First-principles data

pair of neutral Li and Al atoms in vacuum, lowest-lying state found, measured from the free-atom dissociation limit by scalar-relativistic Hartree-Fock (remark: not checked against measurements) -> interaction energy (0.6 Å apart) 89.80 eV, interaction energy (0.7 Å apart) 54.83 eV, interaction energy (0.8 Å apart) 34.99 eV, interaction energy (0.9 Å apart) 23.44 eV, interaction energy (1 Å apart) 16.45 eV, interaction energy (1.1 Å apart) 11.99 eV
gas-phase protolysis Pt(CH3)2(cod) + HI → Pt(CH3)(cod)I + CH4, cod: 1,5-cyclooctadiene by transition-state theory with Eckart tunneling on r²SCAN-D4//ωB97X-D3(BJ) (remark: the same calculation in ωB97M-V missed its lab check on rates) -> log10 of the rate constant in cm³ molecule⁻¹ s⁻¹ (100 °C, high-pressure limit) -15.2, log10 of the rate constant in cm³ molecule⁻¹ s⁻¹ (200 °C, high-pressure limit) -15.0, log10 of the rate constant in cm³ molecule⁻¹ s⁻¹ (300 °C, high-pressure limit) -14.8, log10 of the rate constant in cm³ molecule⁻¹ s⁻¹ (400 °C, high-pressure limit) -14.7
Mo, Ga-vacancy complex (Ga_Mo–V_Mo), in the lowest-energy configuration along its migration path by RPBE (remark: the same calculation in PBEsol missed its lab check) -> lowest principal value of the elastic dipole (positive if it expands the crystal) -11.3 eV, middle principal value of the elastic dipole (positive if it expands the crystal) -9.5 eV, highest principal value of the elastic dipole (positive if it expands the crystal) -9.5 eV
amorphous InGaZnO4 (cooled at 270 K/ps), Ga atom (bonded to 4 O at 1.80 to 1.89 Å), defect-free, quenched sample 4 by r²SCAN with semicore states (remark: such values missed their lab check; a learned potential made the glass; the sign means little, as η is near 1) -> quadrupole coupling C_Q of ⁷¹Ga 13.6 MHz